Compound & Case & Functional & Remark & Result \\
\hline
substrate-free Hf$_{0.5}$Zr$_{0.5}$O$_{2}$ film 8 cation layers thick, cut parallel to the ($\bar{1}$01) plane of the monoclinic P21/c crystal & alternating Hf and Zr planes, 2 O per surface per 35 Å² cell replaced by 2 F each & LDA on r2SCAN+rVV10 geometries & not checked against measurements & specific surface energy (mean of both faces, relative to the crystal and free HF and H2O at 0 K) -0.45 J/m2; relative energy ΔE with the bulk m-phase (P21/c) and isolated HF and H$_{2}$O at 0 K as reference states -121.9 meV per cation; reaction energy ΔE$_{r}$ of the pristine film with HF, releasing H$_{2}$O, per O replaced by 2 F (negative if favourable) -2.213 eV; abs. face-to-face vacuum-level offset 0.00 eV \\
substitutional F at the O site in a-InGaZnO with In:Ga:Zn = 10:1:1 & fourfold O site in the pristine host with Ga at 1.86 Å and In at 2.18, 2.24 and 2.28 Å, E$_{F}$ = E$_{C}$, ½F$_{2}$ and ½O$_{2}$ as references & HSE06 & a learned potential made the glass; not checked against measurements; one site in one model; includes a lasting rearrangement of the glass & formation energy of the defect in the +1 charge state -1.16 eV \\
4H-SiC & iron atom occupying a silicon lattice site, 4H polytype, charge +2, spin 1, on the hexagonal site of Si, about C3v symmetry, nucleus: Si with 4 C at 1.87 to 1.92 Å, 3.11 Å from the atom with the most spin, mean of 9 alike & PBEsol on HSE06 geometries & may be spin-contaminated & local spin population from Voronoi analysis 0.013 electrons \\
AlH$_{2}$Cl on W(110) & - & RPBE//rev-vdW-DF2 & the same calculation in rev-vdW-DF2 missed its lab check; some starts fell apart, so it may be short-lived & adsorption energy E$_{ads}$ (negative = bound) -2.89 eV; E$_{f}$ [reference phases: Al(s), HCl(g), H$_{2}$(g)] -3.10 eV \\
gas-phase Si$_{2}$H$_{6}$ oxidative addition at (acac)Ir(COD) forming (acac)Ir(SiH$_{3}$)$_{2}$(COD) & acac: acetylacetonate, cod: 1,5-cyclooctadiene & r2SCAN-D4//ωB97X-D3(BJ) & the same calculation in ωB97M-V missed its lab check on activation energies & enthalpy of the singlet transition state relative to the separated reactants at 298 K 37.5 kJ mol⁻¹ \\
the gas-phase protolysis GaF3 + CH3OH → Ga(CH3O)F2 + HF & - & collision-limit rate theory on r2SCAN-D4//ωB97X-D3(BJ) & the same calculation in ωB97M-V missed its lab check on rates; no saddle was found, and the real rate may be far lower; the pair may be trapped as a complex & upper limit to log₁₀ k at 100 °C (high-pressure limit, k in cm³ molecule⁻¹ s⁻¹) -11.9; upper limit to log₁₀ k at 200 °C (high-pressure limit, k in cm³ molecule⁻¹ s⁻¹) -11.4; upper limit to log₁₀ k at 300 °C (high-pressure limit, k in cm³ molecule⁻¹ s⁻¹) -11.0; upper limit to log₁₀ k at 400 °C (high-pressure limit, k in cm³ molecule⁻¹ s⁻¹) -10.7 \\
gas-phase ion-pair dissociation e⁻ + NbCl$_{3}$ → NbCl$_{2}$⁺ + Cl⁻ + e⁻ & - & PBE0-D3(BJ)//ωB97X-D3(BJ) & not checked against measurements & thermochemical threshold at 0 K 8.82 eV \\
Ni in place of one Ru atom 0.2 Å below the Ru/Si-terminated CsCl-type RuSi(110) surface & - & BEEF-vdW on rescaled rev-vdW-DF2 geometries & the same calculation in rev-vdW-DF2 missed its lab check on pure metals & ΔE$_{subst}$ with ferromagnetic Ni(s) as source and Ru(s) as sink 0.37 eV; E$_{seg}$ (vs. equivalent site 4.2 Å deep, negative when this site is preferred) -0.71 eV \\
MoF$_{6}$ on Si-precovered Mo(110) (10.7 Si/nm²) & surface cell area 1.12 nm² & RPBE//rev-vdW-DF2 & the same calculation in rev-vdW-DF2 missed its lab check on clean surfaces; the surface itself rearranges & adsorption energy E$_{ads}$ (negative = bound) -1.24 eV; change in adsorption energy relative to the clean surface (positive = weaker binding) 0.22 eV \\
a-In$_{2}$O$_{3}$ & O atom (neighbours In at 2.06 Å (which has 5 O), In at 2.17 Å (5 O), In at 2.23 Å (5 O), In at 2.45 Å (6 O)), quenched structure 2, no defects, broadening of 1 eV, energy axis shifted so the ZnO peak matches experiment & r2SCAN with half a core hole & not checked against measurements; a learned potential made the glass & O K-edge XANES peak height (absolute cross section, peak 1 of 3) 1.15 Mb; maximum cross-section σ$_{max}$ of O K-edge absorption peak 2 of 3 1.26 Mb; σ$_{peak}$ (O K-edge XAS, peak 3 of 3) 0.41 Mb \\
AlN(10-10), with one NH2 on each top Al and one H on each top N & etch step *Al + *NH2 + HF(g) + HF(g) → *Al-F + HF(g) + NH3(g) (HF turning NH2 into NH3, with a second HF as the proton's relay), 0.93 nm² cell & r2SCAN+rVV10 & not checked against measurements; a higher saddle may lie on the way; the saddle covers only a later part of the step; the saddle covers only part of the step & E(TS) − E(adsorbed products) 0.07 eV \\
cubic diamond (C) & oxygen at a substitutional site paired with a single vacancy, charge 0, spin 1, about C3v symmetry, nucleus: C with 4 C at 1.50 to 1.56 Å, 1.5 Å from the atom with the most spin, mean of 6 alike & HSE06 & - & isotropic ¹³C hyperfine coupling constant -6.88 MHz; ¹³C anisotropic hyperfine parameter b (A∥ = a + 2b) 1.10 MHz; local spin population from Voronoi analysis 0.004 electrons; PAW-sphere s spin population of the atom -0.002 electrons; p-orbital spin population in the atom's PAW sphere -0.007 electrons \\
amorphous multicomponent oxide with In, Ga and Zn cations in a mole ratio of 2:1:2 & O atom (bonded to 3 In; 3.25 Å from the defect) at an O vacancy (charge 0; the missing O was bonded to 2 In, 1 Ga and 1 Zn; nearest metals Zn at 1.5 Å, In at 1.9 Å, Ga at 2.5 Å, In at 2.6 Å and Zn at 3.1 Å) & LAK on r2SCAN geometries & such values missed their lab check; a learned potential made the glass & nuclear quadrupole coupling constant C_Q of ¹⁷O 4.54 MHz \\
gaseous Be(OH)2 & name: dihydroxoberyllium & ωB97M-V//ωB97X-D3(BJ) & - & energy change of the cation on relaxation from the neutral geometry -0.34 eV \\
substitutional lanthanum at the Hf site in the 180° polarization domain wall lying on (100) in Pca2_1 Hf$_{0.5}$Zr$_{0.5}$O$_{2}$ & wall propagation with O ions staying in their original cation tetrahedra, tetragonal pattern conserved, in-register polar layers, layer-by-layer cation alternation along the c axis, defect in charge state -1 at (0, 0, 0) of the nonpolar parent phase's cell, 1 defect per 51 Å² of domain wall & LDA on r2SCAN+rVV10 geometries & not checked against measurements; the fixed cell favours places midway through a step; depends on the cell's width; uncorrected for its images' field, which can attract the wall & maximum cumulative energy rise as the domain wall passes the defect, easier direction 0.389 eV; overall energy barrier for the domain wall to pass the defect, harder direction 0.390 eV \\
α-quartz SiO2(0001) with 9.7 geminal silanols per nm² & ordered monolayer of the aminosilane C10H17NSi (O-H* + R-SiMe2(NMe2) → O-SiMe2R* + HNMe2, R = phenyl), 1.95 molecules per nm², 2 per cell & optB88-vdW on rev-vdW-DF2 geometries & not checked against measurements & reaction energy per molecule relative to the uncoated surface and gas-phase molecules (negative = favorable) -1.10 eV \\
an isolated pair of neutral H and Si atoms & lowest electronic state found, the interaction energy over the bare nuclei's repulsion & scalar-relativistic r2SCAN & not checked against measurements & φ(r = 0.25 Å) 0.290; φ(r = 0.3 Å) 0.243; φ(r = 0.35 Å) 0.209; φ(r = 0.4 Å) 0.182; φ(r = 0.45 Å) 0.160; φ(r = 0.5 Å) 0.140 \\
rutile TiO$_{2}$ codoped with 1 Sc_Ti and 1 Sb_Ti per 8 f.u. & most stable configuration found, fully relaxed, C2/m symmetry, ideal rutile axes, a ≤ b & PBEsol & the same calculation in PBEsol on the r2SCAN+rVV10 structure missed its lab check & electronic contribution to the permittivity along a 6.23; relative permittivity at optical frequencies for E ∥ b 6.23; ε$_{∞}$ along c 7.18 \\
hydrogenated amorphous silicon carbide (SiC:H) with 42% H (modelled as Si40C44H60) & reaction Si-Si + NH3 → Si-NH2 + H-Si of one molecule with one Si-Si bond, at one 2.47 Å bond picked for a low transition state, with the attacked Si bonded to 3 C and 1 Si, and the leaving Si to 3 C and 1 Si at angles of 101°, 110° and 119° to the bond & r2SCAN+rVV10 & this method missed its lab check on reaction energies; the glass is a bond-switching model & Δ$_{r}$E relative to the infinitely separated molecule and glass, negative if exoergic 0.12 eV \\
decomposition of adsorbed Ta(NH$_{2}$)I to adsorbed Ta(NH)I and adsorbed H on the nitrogen-terminated (10$\bar{1}$1) face of ε-TaN & - & RPBE//rev-vdW-DF2 & - & activation energy from the adsorbed reactant 0.98 eV \\
hydroxylated m-HfO$_{2}$($\bar{1}$11) (2.3 terminal OH and 2.3 μ-OH per nm²) & band of the rock of CH3 bonded to N (the 3rd highest in wavenumber of 3 such; 2 modes per cell) at the reacting site after the step O-H* + SiMe2(NMe2)2 → O-SiMe2(NMe2)* + HNMe2, cell area 1.3 nm² & r2SCAN+rVV10 & not checked against measurements; the product may have lower forms & out-of-plane IR intensity per cell 1.1 km/mol \\
Ru(0001) with 4.0 F per nm² on its terrace & etch step *RuO2 + *F → RuO2F(g) (the Ru is an adatom, and takes F from the terrace), 1.01 nm² cell & r2SCAN+rVV10 & not checked against measurements; a structure isn't fully relaxed & ΔE$_{rxn}$ (to adsorbed products) 0.35 eV \\
amorphous oxide of Ga and Zn in the atomic ratio 2:1 & Ga atom (neighbours O at 1.84, 1.86 and 1.88 Å; nearest metal Zn at 2.62 Å; 2.4 Å from the defect) with the most spin in its sphere at an O vacancy holding one H (charge 0; as H on metal; the missing O was bonded to 2 Ga and 1 Zn; nearest metals Zn at 1.8 Å, Ga at 1.8 Å, Ga at 2.4 Å, Ga at 3.0 Å and Ga at 3.3 Å) & HSE06 on r2SCAN geometries & a learned potential made the glass; this form is never the stable one in HSE06 & integrated s spin density within the atom's PAW sphere 0.094 electrons; p-orbital spin population in the atom's PAW sphere 0.100 electrons; d spin density integrated over the atom's PAW sphere 0.017 electrons \\
HfO$_{2}$ in the tetragonal P42/nmc phase with 6.25% silicon substitution on the cation sublattice & on a (111) polar-phase template at +1% epitaxial strain, in its own energetically favored orientation, one Hf$_{30}$Si$_{2}$O$_{64}$ quasirandom configuration & HSE06 on r2SCAN+rVV10 geometries & the same calculation in r2SCAN+rVV10 missed its lab check; the tetragonal cell is distorted, and is tetragonal only on average & energy relative to the polar orthorhombic Pca2_1 film -16.6 meV per formula unit \\
CO$_{2}$(ads) → CO(ads) + O(ads) on Al$_{3}$Sc(111) with mixed Al/Sc termination & - & rev-vdW-DF2 & - & d$_{TS}$(O-C), breaking bond 1.67 angstrom; abs(ν$_{imag}$) at the TS, rigid slab 263 cm⁻¹; net adsorbate charge at the transition state from Bader analysis -1.76 e; E$_{ZPE}$(TS) − E$_{ZPE}$(IS) -0.05 eV \\
rutile GeO$_{2}$ & nitrogen atom occupying an oxygen lattice site paired with an oxygen vacancy, charge +2, spin 1/2, about C2v symmetry, nucleus: O with 3 Ge at 1.88 to 1.90 Å, 3.21 Å from the atom with the most spin, mean of 2 alike & HSE06 & - & ¹⁷O A-tensor eigenvalue of smallest magnitude -0.69 MHz; ¹⁷O HFC principal value A$_{ii}$ (second largest in magnitude) 1.12 MHz; ¹⁷O HFC principal value A$_{ii}$ (greatest in magnitude) 1.15 MHz; core-polarisation term of the isotropic ¹⁷O HFCC 0.22 MHz \\
gas-phase reaction HfCp2Cl2 → HfCp2Cl + Cl & - & ωB97M(2)//PBE0-D3(BJ) & not checked against measurements & reaction enthalpy for bond cleavage at 298 K 452.1 kJ mol⁻¹ \\
decomposition of surface-bound cyclopentadienyl into an adsorbed CCHCHCHCH ring and one hydrogen adatom on the silicon-terminated (10$\bar{1}$2) face of NbSi$_{2}$ & - & rev-vdW-DF2 & - & d$_{TS}$(C-H), breaking bond 1.53 angstrom; abs(ν$_{imag}$) at the TS, rigid slab 1019 cm⁻¹; net adsorbate charge at the transition state from Bader analysis -1.00 e; E$_{ZPE}$(TS) − E$_{ZPE}$(IS) -0.16 eV \\
homogeneous gas-phase protolytic reaction between Zn(C$_{2}$H$_{5}$)$_{2}$ and N$_{2}$H$_{4}$ producing Zn(NH$_{2}$NH)(C$_{2}$H$_{5}$) and C$_{2}$H$_{6}$ & - & ωB97X-D3(BJ) & - & Zn-N distance (new bond, first product) 1.82 angstrom; Zn–N Mayer bond order in the first product (new bond) 0.99; partial atomic charge (Hirshfeld) on Zn in product 1 0.50 e; distance between the newly bonded H and C atoms in the second product 1.10 angstrom; BO_Mayer(H–C) of the new bond in product 2 0.98 \\
m-ZrO$_{2}$ & nitrogen interstitial defect, charge -2, spin 1/2, about C1 symmetry, nucleus: Zr with 7 O at 2.10 to 2.44 Å and 1 N at 2.17 Å, 2.17 Å from the atom with the most spin & DD-PBE0 on HSE06 geometries & this charge is never the stable one; the isotropic part is numerically unsure by about 3 MHz; the isotropic part lacks core polarization & ⁹¹Zr isotropic hyperfine coupling constant 6.76 MHz \\
H$_{2}$ adsorption on hydroxylated hexagonal La$_{2}$O$_{3}$(0001), OH coverage 10.0 nm⁻² & molecular adsorption, coverage 0.83 nm⁻² & r2SCAN+rVV10 & not checked against measurements; one of several forms of this termination; the surface is metastable, as it has a lower form & adsorption energy (negative if bound) -0.13 eV \\
cyclo[CH2CH2CH2CH2CH2] adsorbed on Si-terminated hexagonal MoSi2(10-11) & - & rev-vdW-DF2 & this method missed its lab check & adsorption energy E$_{ads}$ (negative = bound) -0.44 eV; formation energy relative to CH$_{4}$(g) and H$_{2}$(g) 3.02 eV \\